Crystal & Space group & Theory & E$_{form}$ [eV atom⁻¹] \\
\hline
ordered ZrCu$_2$Si$_{1.5}$Ge$_{0.5}$ & Amm2 & MACE-MPA-0 (machine-learned potential) & -0.4 \\